Computed values

With r2SCAN meta-GGA, we obtain for La<sub>6</sub>UO<sub>12</sub> (R-3, #148) a shear modulus of 53 GPa and an elastic modulus of 140 GPa. With r²SCAN+U, we obtain for NiSnF4 (Fdd2) a maximum local magnetic moment of 1.75 μB, a saturation magnetic polarisation J<sub>s</sub> of 0.00 T and a lowest energy among non-FM spin configurations, referenced to FM of -18 meV per magnetic atom. Calculations on NiCuAl<sub>2</sub> (Fm-3m, #225) with r2SCAN meta-GGA yield a ΔH<sub>f</sub> of -0.47 eV atom⁻¹. With r²SCAN+U, we obtain for BaFeSi<sub>2</sub>O<sub>6</sub> (I4/m, #87) a net magnetization of 0.00 μB per atom.